DFT results

Formula; Method; Hole barrier from the film into the substrate [eV]; Electron barrier from the substrate into the film [eV]
CaF2(111) (Fm-3m)/ThO2(111) (Fm-3m) heterojunction; r²SCAN+rVV10 with HSE06 band edges; -2.58; 0.879
I-42d AgAlS2(101) on C2/c LaNbO4(22-1); r²SCAN+rVV10 with HSE06 band edges; 2.08; 0.0147
KZnF3(110) (Pm-3m)/GaP(110) (F-43m) heterojunction; r²SCAN+rVV10 with HSE06 band edges; -2.96; 1.21
MgO(100) (Fm-3m)/LiNbO2(0001) (P63/mmc) heterojunction; r²SCAN+rVV10 with HSE06 band edges; -3.92; 0.410